Computed values

tetragonal Li<sub>2</sub>AcBS<sub>4</sub>(1 0 0) surface (No. 121), 15.8 Å thin film
functional: r2SCAN+D3(BJ)-ATM
electron affinity: 4.0 eV

La<sub>3</sub>RuIn, thin film exposing the (10-10) face, around 13 Å in thickness, indices relative to the ordered structure's axes, outermost La exchanged for Lu
functional: BLYP
work function: 2.2 eV

Y6Pt13Ga4 (Im-3m), Ag substituting for Pt (6-fold site), 1 in 26
functional: r2SCAN
substitution energy: 2.6 eV

monoclinic MoReS<sub>3</sub>Se (No. 8), neutral point defect Mo<sub>Re</sub> (next to 6 S), 24-atom simulation cell
functional: r2SCAN+D3(BJ)
mean outward shift of the defect site's first shell of neighbours: 0.019 Å
largest shift of a host atom: 0.110 Å

trigonal Ca<sub>2</sub>PbBr<sub>6</sub>(10-10) surface (No. 162), 6.3 Å thin film
functional: HSE06
surface energy: 0.3 J/m2

Sr2ZnTe2F2 (P-4m2), O substituting for F (site 2 of 2), 1 in 8
functional: HSE06
remark: doubtful: it includes the strain energy of another functional's geometry
substitution energy: 2.7 eV

HfSTe, point defect Br<sub>S</sub> in a sheet, dopant: Br, 8.33%
functional: r2SCAN
work function: 4.7 eV

cubic Rb<sub>2</sub>SiF<sub>6</sub>(1 1 0) surface (No. 225), 8.9 Å thin film
functional: HSE06@PBE
ionization potential: 9.9 eV

rhombohedral SnGe<sub>3</sub>Te<sub>4</sub> (No. 160), neutral point defect Ge<sub>Sn</sub>, 32 atoms per supercell, pure elements as reference
functional: WC
remark: doubtful: it includes the strain energy of another functional's geometry
formation energy: 0.3 eV

orthorhombic Ag<sub>2</sub>CuZn<sub>3</sub>(0 1 0) surface (No. 65), 6.3 Å thin film
functional: HSE12
remark: doubtful: it includes the strain energy of another functional's geometry
surface energy: 1.1 J/m2

SnO (Pmn21)
functional: rev-vdW-DF2
shear modulus (Hill average): 13.61 GPa
Young's modulus (Hill average): 33.01 GPa
Poisson's ratio (Hill average): 0.213

tetragonal Ti<sub>2</sub>Ga<sub>3</sub> (No. 83)
functional: PBEsol
density of states within about 0.2 eV of the Fermi level: 0.537 states/eV per atom

monoclinic InGa<sub>5</sub>Se<sub>5</sub>S (No. 8)
functional: r2SCAN-L
remark: doubtful: it includes the strain energy of another functional's geometry
formation energy: -0.7 eV/atom

rhombohedral graphite (C) (No. 166), point defect Cl<sub>C</sub>, on 1 of 50 sublattice sites
functional: HSE06
remark: doubtful
net spin moment of the cell: 1 μB

monoclinic In<sub>2</sub>GaP<sub>2</sub>Sb(0 1 0) surface (No. 8), 6.3 Å thin film
functional: HSE12s
calculated smallest direct gap: 1.257 eV

triclinic SnGe<sub>4</sub>Si (No. 1), point defect As<sub>Sn</sub> (next to 2 Ge and 2 Si), on 1 of 4 sublattice sites
functional: rev-vdW-DF2
remark: doubtful: it includes the strain energy of another functional's geometry
substitution energy: 0.2 eV